Calculated properties

monoclinic YWN$_{3}$ (yttrium tungsten nitride) (space group No. 6) by WC (remark: doubtful: it includes the strain energy of another functional's geometry) → formation energy -1.29 eV per atom
LiZrPdIn (space group F-43m) by SevenNet-l3i5 (machine-learned potential) → lowest optical phonon at the zone centre (negative if imaginary) 129.7 cm⁻¹
NbMoGe2 (space group P3m1) by DFT-r2SCAN → volume 16.5 Å³ per atom
tetragonal intermetallic W$_{3}$Fe$_{5}$ (space group No. 123) by r2SCAN-L → net magnetic moment 1.21 μB per atom